DFT results

r²SCAN+rVV10 predicts that Sc2TaCo3 (space group Cmmm) has a maximum atomic magnetic moment μ_max of 1.33 μ_B, a magnetization of 0.28 T, an absolute value of the spin polarization at EF of 60 % and a lowest energy among non-FM spin configurations, referenced to FM of 69 meV per magnetic atom.